Calculated properties

We ran r²SCAN on an O atom (bonded to 3 In and 1 Ga; 3.60 Å from the defect) at an O vacancy holding two H (charge 0; as two H on metals; the missing O was bonded to 3 In and 1 Ga; nearest metals Ga at 2.1 Å, In at 2.2 Å, In at 2.2 Å, In at 2.3 Å and In at 3.6 Å) in amorphous InGaO_x (In/Ga = 3/1) (remark: such values missed their lab check; a learned potential made the glass) and found that its NQCC C_Q for ¹⁷O is -3.07 MHz and its quadrupolar asymmetry is 0.61.

We ran HSE on interstitial H near the a-La₂O₃/a-SiO₂ interface (d = 4.2 Å from interface 1 into a-SiO₂, bonding: 1 O (q = +1), 1 Si (q = -1)) (remark: one site in one model; a metastable level; not converged with the cell's size; its depth differs with its charge; this method missed its lab check) and found that its thermodynamic transition level ε(+1/0) relative to the valence band maximum of amorphous La₂O₃ is 4.38 eV, its thermodynamic transition level (+1/0), energy below the conduction band minimum of amorphous La₂O₃ is 0.34 eV, its thermodynamic transition level ε(+1/0) relative to the valence band maximum of amorphous SiO₂ is 6.39 eV and its thermodynamic transition level (+1/0), energy below the conduction band minimum of amorphous SiO₂ is 1.08 eV.

We ran r²SCAN on a Zn atom (with a share of the trapped electrons; neighbours O at 2.00, 2.00, 2.23 and 2.39 Å; nearest metal Ga at 2.33 Å; 2.39 Å from the defect) at interstitial H (charge -1; as a hydroxyl; nearest metals Zn at 2.4 Å, Ga at 2.5 Å, Zn at 2.6 Å, Ga at 2.6 Å and In at 3.1 Å) in amorphous In-Ga-Zn oxide (In:Ga:Zn = 1:4:1) (remark: not checked against measurements; a learned potential made the glass; metals trap two of the electrons, and in HSE06 such forms are almost never as stable as charge +1; includes a lasting rearrangement of the glass; without the cell's charged background, about 0.2 eV higher per unit of positive charge; with the core hole its sign may differ) and found that its initial-state chemical shift of the Zn 1s binding energy from its mean in the defect-free film is 0.53 eV and its initial-state ΔBE(Zn 1s) vs. the same atom without the defect is 0.37 eV.

We ran ωB97X-D3(BJ) on the gas-phase ligand exchange ReF6 + AlCl3 → ReClF5 + AlCl2F and found that its reaction entropy change ΔS at 298 K and a pressure of 1 bar is 17.5 J/(mol K) and its ΣZPE(products) − ΣZPE(reactants) is 1.5 kJ/mol.

When an O atom (bonded to 2 Ga and 1 Zn; 3.68 Å from the defect) at an O vacancy (charge 0; the missing O was bonded to 1 In, 1 Ga and 1 Zn; nearest metals Ga at 1.6 Å, Zn at 1.8 Å, In at 2.5 Å, Zn at 3.2 Å and Ga at 3.3 Å) in amorphous mixed oxide of indium, gallium and zinc in the atomic proportions 1:2:1 is calculated with HSE06 on r2SCAN geometries (remark: such values missed their lab check; a learned potential made the glass), the NQCC C_Q for ¹⁷O is 5.87 MHz.

We ran r²SCAN on rhenium replacing molybdenum adjacent to a missing sulfur atom (Re_Mo–v_S) in 2H-moly disulfide (2H polytype, experimental lattice constants, charge state +1) and found that its Mo Bader charge (one atom, 4.0 Å from the defect center) is 1.25 e and its Mo Bader charge (one atom, 4.1 Å from the defect center) is 1.25 e.

We ran r²SCAN on a Ga atom (with a share of the trapped electrons; neighbours O at 1.85, 1.86 and 2.00 Å; nearest metal In at 2.79 Å; 1.47 Å from the defect) at an O vacancy (charge 0; the missing O was bonded to 2 In and 1 Ga; nearest metals Ga at 1.5 Å, In at 1.8 Å, In at 2.3 Å, Ga at 3.4 Å and Ga at 3.4 Å) in amorphous InGaO_x (In/Ga = 1/2) (remark: not checked against measurements; a learned potential made the glass; with the core hole its sign may differ) and found that its initial-state chemical shift of the Ga 1s binding energy from its mean in the defect-free film is 0.16 eV and its initial-state ΔBE(Ga 1s) vs. the same atom without the defect is 0.53 eV.

We ran RPBE//r2SCAN+rVV10 on the etch step (*Ge)3Ge(NH2) + HF(g) → (*Ge)2GeF(NH2) + *GeH (HF breaking the Ge-Ge back bond) on H-terminated Ge(111) with one H per top-layer Ge atom (A = 1.25 nm² per surface cell) (remark: not checked against measurements) and found that its adsorption energy E_ads prior to reaction, with negative values for exothermic adsorption is -0.36 eV and its energy of the product relative to the separated reactants is 0.87 eV.

When the etch step (*Si)SiF3 → *SiF + SiF2(g) (SiF2 leaving; once the site has reacted with 2 HF) on Si(110) surface with each topmost Si atom bonded to one H atom (1.25 nm² slab model) is calculated with transition-state theory on HSE06-D3(BJ)//r2SCAN+rVV10 with a ωB97M-V cluster correction (remark: r2SCAN+rVV10 missed its lab check on barriers; a lower path may exist), the log₁₀ k at 25 °C (barrier crossing, k in s⁻¹) is -14.8, the log₁₀ k at 250 °C (barrier crossing, k in s⁻¹) is -2.6 and the log₁₀ k at 600 °C (barrier crossing, k in s⁻¹) is 3.9.

We ran GGA-PBEsol on Cu migration by the interstitial mechanism in cubic Sc2O3 [Ia-3] (path: the lowest for long-range travel, charge +2) (remark: a rival form or path lies close; the supercell may bias an open shell's anisotropy; not checked against measurements) and found that its lowest principal value of the migration dipole tensor, P_saddle − ⟨P_ground⟩ with the ground state averaged over its orientations (positive when it dilates the lattice) is -5.0 eV, its second-largest eigenvalue of the migration dipole tensor P_sad − ⟨Pgs⟩, ground state averaged over its orientations, positive sign for dilation is 3.5 eV and its maximum eigenvalue of the elastic dipole difference P_saddle − ⟨Pgs⟩, with ⟨ ⟩ the average over orientations (positive = expansive) is 7.2 eV.

When platinum replacing titanium (Pt_Ti) in rutile (titanium(IV) oxide) (charge +2, spin 1, about C1 symmetry, nucleus: O with 3 Ti at 1.92 to 1.99 Å, 2.77 Å from the atom with the most spin, mean of 2 alike) is calculated with r2SCAN on HSE06 geometries (remark: in a test radical the isotropic part was over 25% off the all-electron value), the Fermi contact hyperfine coupling a_iso of ¹⁷O is -1.56 MHz and the anisotropic ¹⁷O hyperfine coupling constant b (A∥ = a + 2b) is -1.78 MHz.

When silicon replacing aluminum adjacent to the oxygen self-interstitial (Si_Al–Oᵢ) in corundum (aluminum(III) oxide) (charge 0, spin 1/2, about C1 symmetry, nucleus: Si with 6 O at 1.70 to 1.95 Å, part of the defect, 3.72 Å from the atom with the most spin) is calculated with PBEsol on HSE06 geometries (remark: this charge is never the stable one; the isotropic part lacks core polarization), the ²⁹Si isotropic hf coupling (Axx + Ayy + Azz)/3 is -20.9 MHz and the ²⁹Si dipolar hyperfine coupling T (A∥ = a_iso + 2T) is -1.44 MHz.

When an unsupported w-GaN(0001) film (P6_3mc, 6 cation layers) (cell: 2×2, cell area: 35 Å², adsorbates per cell: 4 × (F⁻ on positive face + H⁺ on negative face)) is calculated with r2SCAN+rVV10 (remark: not checked against measurements; the relaxation didn't fully converge), the relative polar displacement (film center/bulk, along P_bulk) is 111 %, the in-plane cation–anion polar displacement magnitude δ∥ at the film center is 0.000 Å and the cation off-centering with respect to the anion sublattice in the middle of the film, toward the positive face is 0.709 Å.

When O vacancy with 2 added H atoms near the amorphous Al₂O₃/amorphous SiO₂ interface (depth in a-Al₂O₃ = 2.6 Å, relative to interface 1) is calculated with HSE (remark: one site in one model; a metastable level; the passivant doesn't stay bonded at the defect; an unsure charge correction; this method missed its lab check), the thermodynamic transition level ε(+4/+3) relative to the valence band maximum of amorphous Al₂O₃ is 3.41 eV.

We ran r2SCAN with semicore states on an O atom (bonded to 2 In and 2 Zn at 1.97 to 2.25 Å) (the lower in coupling of 2 such) in amorphous InZnO_x (In/Zn = 1/2) (defect-free quenched configuration #4) (remark: such values missed their lab check; a learned potential made the glass) and found that its NQCC C_Q for ¹⁷O is -3.25 MHz.

We ran HSE06 on r2SCAN+rVV10 geometries on Be/Si co-substituted wurtzite GaN with cation-site fractions of 12.5% Be and 12.5% Si (zero pressure, single Ga₃₆Be₆Si₆N₄₈ SQS realization, lowest switching path found with all atoms free to move independently, 48 f.u.) and found that its calculated bandgap energy (at the transition state) is 3.35 eV.

When a Ga atom (bonded to 4 O; 3.40 Å from the defect) at interstitial H (charge +1; as a hydroxyl; nearest metals Ga at 2.4 Å, Ga at 2.5 Å, In at 2.5 Å, Ga at 2.7 Å and Ga at 3.3 Å) in amorphous InGaO_x (In/Ga = 1/5) is calculated with r²SCAN (remark: such values missed their lab check; a learned potential made the glass), the NQCC C_Q for Ga-71 is 17.8 MHz and the quadrupolar asymmetry is 0.34.

We ran HSE06 on r2SCAN geometries on an O atom (neighbours Ga at 1.92 Å (which has 4 O), Ga at 1.94 Å (4 O), Ga at 2.02 Å (4 O), Zn at 2.05 Å (4 O); 3.96 Å from the defect) at an O vacancy (charge +2; the missing O was bonded to 2 Ga and 1 Zn; nearest metals Ga at 2.0 Å, Ga at 2.1 Å, Zn at 2.5 Å, Ga at 3.3 Å and Ga at 3.4 Å) in amorphous Ga-Zn oxide (Ga:Zn = 1:1) (remark: such values missed their lab check; a learned potential made the glass) and found that its NQCC C_Q for ¹⁷O is -3.32 MHz and its quadrupolar asymmetry is 0.09.

We ran RPBE ΔSCF on r2SCAN+rVV10 geometries on a C atom (in CH3; bonded to 3 H, and to Si of the surface) of reacted AlMeCl2 (split into AlCl2 (on Co) and CH3 (on Si)) on adsorbate-free CoSi₂(111) cut to expose an intact Si-Co-Si sandwich layer (adsorbate coverage of 0.91 per nm²) (remark: not checked against measurements; other products may be lower) and found that its core-level C 1s binding-energy shift (relative to C bonded to 3 H and Al in gaseous AlMeCl2, after adding the adsorbate-free surface's work function) is -2.21 eV.

When gaseous ZrCpF (name: (cyclopentadienyl)fluorozirconium) is calculated with binary-encounter-Bethe (BEB) theory on G0W0 levels//ωB97X-D3(BJ) (remark: not checked against measurements), the total electron impact ionisation cross-section at 8 eV is 0.675 Å², the total electron impact ionisation cross-section at 10 eV is 1.60 Å², the total electron impact ionisation cross-section at 12 eV is 2.83 Å², the total electron impact ionisation cross-section at 15 eV is 4.81 Å², the total electron impact ionisation cross-section at 20 eV is 8.52 Å² and the total electron impact ionisation cross-section at 30 eV is 13.6 Å².

We ran rev-vdW-DF2 on r2SCAN+rVV10 geometries on the reaction Si-O + H2S → Si-SH + H-O of one molecule with one Si-O bond in amorphous SiO2 with one OH group to six Si (modelled as Si36O75H6) (at one 1.63 Å bond picked for a low transition state, with the attacked Si bonded to 4 O, and the leaving O to 2 Si at an angle of 136° to the bond) (remark: barely checked against measurements; the glass is a bond-switching model; probably about 0.2 eV too low, to judge by coupled cluster on molecules) and found that its E(TS) − E(free molecule) − E(empty glass) is 0.89 eV and its activation energy relative to the molecule's lowest-energy state next to the bond is 1.22 eV.

When one Cl atom on a free-standing h-BN monolayer with a single-hexagon pore (six atoms removed), each of the 6 pore-edge atoms saturated by one H (at the saddle point for passage through the sheet) is calculated with RPBE-D3(0) on r2SCAN+rVV10 geometries, the total spin magnetic moment is 1 μB.

When an ordered monolayer of C6H6O (R-OH → RO* + H*, R = phenyl, H* on a surface anion) on bare RuO2(110) (2.55 molecules per nm², 1 per cell) is calculated with optB88-vdW on rev-vdW-DF2 geometries (remark: not checked against measurements; r2SCAN+rVV10's magnetism here may be an artefact; without spin, though the layer may be magnetic), the grafting energy per molecule from the vapour onto the ungrafted surface (favourable when negative) is -2.63 eV.

We ran harmonic transition-state theory on optB88-vdW//rev-vdW-DF2 on the reaction SiCHCH2* → CH2CH* + Si* on Al/Cu-terminated θ-CuAl2(101) (remark: the same calculation in rev-vdW-DF2 missed its lab check on barriers) and found that its lg(k_fwd/s⁻¹) at 200 °C is 4.8, its lg(k_fwd/s⁻¹) at 300 °C is 6.3, its lg(k_fwd/s⁻¹) at 400 °C is 7.3 and its log10(k_rev/s⁻¹) at 300 °C, per site at unit coverages is 4.5.

When the overall reaction WF₆(g) + 3 HCHO(g) → W(s) + 3 CO(g) + 6 HF(g) is calculated with ωB97M-V with measured sublimation enthalpies (remark: this method missed its lab check), the heat of reaction at 298 K (ΔH) is 1.86 eV.

We ran PBEsol on HSE06 geometries on the oxygen self-interstitial adjacent to the oxygen self-interstitial (Oᵢ–Oᵢ) in A-lanthanum sesquioxide (charge -1, spin 1/2, about C1 symmetry, nucleus: La with 8 O at 2.34 to 2.87 Å, 2.71 Å from the atom with the most spin) (remark: this charge is never the stable one) and found that its spin density integrated over the atom's Voronoi cell is -0.003 electrons.

When the displacement of 2 H₂O from aqueous [Ga(H₂O)₆]³⁺ by one C₁₀H₈N₂ to form [Ga(C₁₀H₈N₂)(H₂O)₄]³⁺ (ligand, in any protonation state: 2,2′-bipyridine) is calculated with LC-ωPBE-D3(BJ)/SMD//B3LYP-D4 with no outer waters (remark: the same calculation in ωB97M-V/SMD missed its lab check; the method's mean absolute error on like measurements is 10.4 log units), the log K for binding at 25 °C is 16.4.

We ran a mean-field microkinetic model on r2SCAN+rVV10//rev-vdW-DF2 (worse than guessing on published processes) on thermal ALD of CoAl on Al/Co-terminated CoAl(110) from Co(acac)3, then AlH3(N(CH3)3) (doses: 10 Pa for 2 s then 100 Pa for 10 s, with 5 s purges, acac: acetylacetonate) (remark: this model missed its lab check; the model has no sink for the precursor's carbon, so any that stays limits growth; the slab's lower magnetic state isn't used; the cycles deposit an excess of the co-reactant's metal, with solid C favoured; the co-reactant alone keeps depositing its own metal) and found that its net growth per cycle of cobalt at a deposition temperature of 400 °C is 0.019 atoms/nm².

We ran HSE06 on r2SCAN+rVV10 geometries on a freestanding (110)-oriented rutile SnO₂ (P42/mnm) film 2 cation layers thick (pristine surface) (remark: not checked against measurements; the k-mesh can miss a band edge) and found that its electron affinity (EA) based on the bulk conduction band edge, averaged over the top and bottom surfaces is 6.34 eV.

When a Hf atom (bonded to 4 Cl, and to C of the surface) of intact adsorbed HfCl4 on bare diamond(100), with symmetric dimers (2×1) (coverage 0.99 per nm²) is calculated with r2SCAN+rVV10 (remark: a lower magnetic state wasn't used), the Hf-Cl bond length (min) is 2.30 Å, the largest bond length d(Hf–Cl) is 2.70 Å, the length of the Hf-C bond to the substrate is 2.33 Å and the perpendicular height above the outermost heavy atom of the adsorbate-free substrate is 2.5 Å.

When HNMe2 adsorbed on α-quartz SiO2(10-10) with 7.6 vicinal silanols per nm² (coverage 0.76 per nm², reacted: C2H8N (with H from the surface, unbound)) is calculated with RPBE-D3//r2SCAN+rVV10 (remark: the same calculation in r2SCAN+rVV10 missed its lab check; other products may be lower), the energy of reactive adsorption from the gas phase, negative for exothermic adsorption is -0.93 eV.

When a Si dangling bond (backed by one Ge, one O and one Si) with Sb in place of the Si near the interface of SiO2 on Si0.5Ge0.5(001) strained to Si (0.7 Å from interface 2 on the Si₀.₅Ge₀.₅ side) is calculated with HISS (remark: one site in one model; shallow levels aren't counted), the q (E_VBM ≤ EF ≤ E_CBM, Si₀.₅Ge₀.₅) is 0.00 e.